C6H6N4O3Pb in P-1, V_C defect, Wyckoff position 2i (0.16, 0.91, 0.64), chemical potentials set by the decomposition products by r2SCAN+rVV10 with HSE06 band edges (remark: Its formation energy is below zero at every Fermi level, so either the crystal takes up this defect in bulk, or a competing phase that would limit it isn't listed) => formation energy with Fermi level at valence band top (charge 0) -0.25 eV, formation energy with Fermi level at valence band top (charge -2) 7.83 eV
monoclinic Dy2O3 in C2/m, interstitial Dy by r2SCAN with HSE06 band edges (remark: further charges may be stable) => unpaired electrons outside 4f shells (charge +3) 0.00, unpaired electrons outside 4f shells (charge +2) 1, unpaired electrons outside 4f shells (charge +1) 2, unpaired electrons outside 4f shells (charge 0) 1